Computed values

1. hydroxylated m-HfO2(-111) with terminal and bridging OH coverages of 2.3 and 2.3 nm⁻², Cl atom (bonded to Hf; accepting an H bond from O) of intact adsorbed HfCp2Cl2, at a coverage of 0.76/nm²: r2SCAN ΔSCF on r2SCAN+rVV10 geometries (remark: its lab check passed, but had no case like this) core-level Cl 2p3/2 binding energy (from the vacuum level of the adsorbate-free surface, calibrated to one measured line) 203.27 eV